First-principles data

hybrid DFT (HSE06) gives N on O's site next to interstitial H in α-quartz SiO2 [P3221] (net spin 1 μB at charge -1 and 0 μB at charge -2, in a metastable form at charge -2) (remark: one charge is never the lowest (negative U); the pair isn't bound at some charges; such energies were too low in their lab check) a vertical photoionization energy (electron release from charge -2) of 3.86 eV and a vertical emission energy if radiative (hole capture at charge -2) of 3.96 eV.